Simulation summary

| Formula | Functional | Remark | Result |
|---|---|---|---|
| Br adatom on Mo(110) | rev-vdW-DF2 | - | zero-point energy change on adsorption (ΔZPE) 0.02 eV; sum of net atomic Bader charges over the adsorbate -0.51 e; ΔΦ (after minus before adsorption) at one adsorbate per 1.12 nm² -0.12 eV; highest harmonic wavenumber of the adsorbate 159 cm-1 |
| MoBr₃ adsorbed on the (110) facet of tetragonal-phase MoSi₂ terminated by molybdenum and silicon | rev-vdW-DF2 | - | zero-point energy change on adsorption (ΔZPE) 0.03 eV; sum of net atomic Bader charges over the adsorbate -0.99 e; ΔΦ (after minus before adsorption) at one adsorbate per 1.25 nm² 0.44 eV; highest harmonic wavenumber of the adsorbate 275 cm-1 |
| BH2F adsorbed on Ru(0001) | rev-vdW-DF2 | a bond is so stretched that an adsorbate may be little more than its pieces | zero-point energy change on adsorption (ΔZPE) -0.08 eV; sum of net atomic Bader charges over the adsorbate -0.25 e; ΔΦ (after minus before adsorption) at one adsorbate per 1.02 nm² 0.12 eV; highest harmonic wavenumber of the adsorbate 1858 cm-1 |